Simulation summary

When AlN (F-43m) is calculated with DFT (r2SCAN) (remark: signs depend on the cell's orientation), the electro-optic tensor element r<sub>41</sub> is 0.78 pm/V.